Q: What does r2SCAN+U give for AlFeLa2O6 (space group P2_1/c, monoclinic)?
A: The ΔH_f is -3.26 eV atom⁻¹.

Q: What does HSE06 hybrid DFT give for GaLi5Se4 (space group I-42m, tetragonal)?
A: The ΔH_f is -1.17 eV atom⁻¹.

Q: What does r2SCAN+rVV10 give for BaI2 (space group Fm-3m)?
A: The ΔH_f is -2.06 eV atom⁻¹.
In the lab, BaI2 (C23, Pnma) shows a formation enthalpy of -605.4 kJ/mol (298 K).

Q: What does r2SCAN+rVV10 give for V2CdO5Cl2 (space group P2_1/m, monoclinic)?
A: The ΔH_f is -2.14 eV atom⁻¹.